{"compound": "MoSe6Te2W3", "space_group": "Pmm2", "system": "under uniaxial strain of +1% in the [001] direction", "method": "PBE+D3(BJ)", "E_strain [meV/atom]": 1.038, "longitudinal stress in uniaxial tension (+) or compression (−) [GPa]": 1.630}
{"compound": "Si3Sn", "space_group": "P-4m2", "system": "ε_biax = +2% in the (110) plane, all other strains zero", "method": "GFN1-xTB (tight binding)", "E_strain [meV/atom]": 10.18, "average in-plane normal stress (+ tensile, − compressive) [GPa]": 3.202}
{"compound": "Hf2O8TiZr", "space_group": "C222", "system": "under uniaxial strain of +1.6% in the [001] direction", "method": "r2SCAN meta-GGA", "E_strain [meV/atom]": 1.445, "longitudinal stress in uniaxial tension (+) or compression (−) [GPa]": 2.262}
{"compound": "In8S3Se4Te", "space_group": "P3m1", "system": "under uniaxial strain of +2% in the [1-100] direction", "method": "r²SCAN+D3(BJ)", "E_strain [meV/atom]": 2.163, "longitudinal stress in uniaxial tension (+) or compression (−) [GPa]": 1.207}
{"compound": "C2Cs2Pt", "space_group": "P-3m1", "system": "(10-10)-plane biaxial strain: -1.5%", "method": "r2SCAN meta-GGA", "E_strain [meV/atom]": 6.452, "average in-plane normal stress (+ tensile, − compressive) [GPa]": -2.341}
{"compound": "zinc-blende BiIn", "system": "(110)-plane biaxial strain: -0.8%", "method": "PET-OMat-S (machine-learned potential)", "E_strain [meV/atom]": 0.622, "average in-plane normal stress (+ tensile, − compressive) [GPa]": -0.347}
{"compound": "Ge2PbSn", "space_group": "P-4m2", "system": "under uniaxial strain of +0.75% in the [100] direction", "method": "MACE-MPA-0 (machine-learned potential)", "E_strain [meV/atom]": 0.223, "longitudinal stress in uniaxial tension (+) or compression (−) [GPa]": 0.309}
{"compound": "CdZnCl4", "space_group": "I-4", "system": "-0.5% biaxial strain in the (100) plane", "method": "PET-MAD-S 1.6 (machine-learned potential)", "E_strain [meV/atom]": 0.050, "average in-plane normal stress (+ tensile, − compressive) [GPa]": -0.059}